Simulation summary

We ran DFT-HSE06 on the P_N–Mg_Ga pair in GaN (charge 0, spin 1/2, about C3v symmetry, nucleus: Ga with 4 N at 1.94 to 1.95 Å, 4.6 Å from the atom with the most spin, mean of 6 alike) (remark: the isotropic part lacks core polarization) and found that its smallest-magnitude principal value of the ⁶⁹Ga hyperfine tensor is -5.21 MHz, its ⁶⁹Ga A-tensor eigenvalue of intermediate magnitude is -7.54 MHz and its gallium-69 hyperfine parameter along the principal axis of strongest coupling is -7.87 MHz. When Be on Ga's site next to F on O's site in beta-Ga2O3 (C2/m) (charge +1, spin 1/2, on the Ga site with 4 O at a mean 1.84 Å and the O site with 3 Ga at a mean 1.91 Å, about C1 symmetry, nucleus: Ga with 4 O at 1.83 to 1.87 Å, 3.25 Å from the atom with the most spin) is calculated with DFT-HSE06 (remark: the isotropic part lacks core polarization), the smallest-magnitude principal value of the ⁶⁹Ga hyperfine tensor is -23.4 MHz, the ⁶⁹Ga A-tensor eigenvalue of intermediate magnitude is -24.8 MHz and the gallium-69 hyperfine parameter along the principal axis of strongest coupling is -25.2 MHz.